Simulation summary

* low-density a-InGaZnO4 (ρ = 5.24 g/cm³), Zn atom (bonded to 4 O at 1.88 to 2.36 Å), defect-free quenched configuration #3: HSE06 on r2SCAN geometries (remark: such values missed their lab check; a learned potential made the glass) ⁶⁷Zn NMR quadrupolar coupling parameter C_Q 33.7 MHz
* amorphous In-Ga-Zn oxide (In:Ga:Zn = 1:3:2), Zn atom (bonded to 4 O; 2.55 Å from the defect) at interstitial H (charge +1; as a hydroxyl; nearest metals Zn at 2.2 Å, Zn at 2.4 Å, Ga at 2.4 Å, Zn at 2.5 Å and Zn at 2.5 Å): r²SCAN (remark: such values missed their lab check; a learned potential made the glass) ⁶⁷Zn NMR quadrupolar coupling parameter C_Q 34.2 MHz, η_Q 0.36
* amorphous Ga-Zn oxide (Ga:Zn = 1:2), Zn atom (bonded to 4 O; to 5 O without the defect; 2.03 Å from the defect) at an O vacancy (charge 0; the missing O was bonded to 2 Ga and 1 Zn; nearest metals Ga at 1.5 Å, Ga at 1.6 Å, Zn at 2.0 Å, Zn at 2.7 Å and Zn at 3.6 Å): LAK on r2SCAN geometries (remark: such values missed their lab check; a learned potential made the glass) ⁶⁷Zn NMR quadrupolar coupling parameter C_Q 38.8 MHz
* a-InGaZnO (In:Ga:Zn = 1:1:2), Zn atom (bonded to 5 O at 1.92 to 2.33 Å), defect-free quenched configuration #4: r2SCAN with semicore states (remark: such values missed their lab check; a learned potential made the glass; the sign means little, as η is near 1) ⁶⁷Zn NMR quadrupolar coupling parameter C_Q 27.9 MHz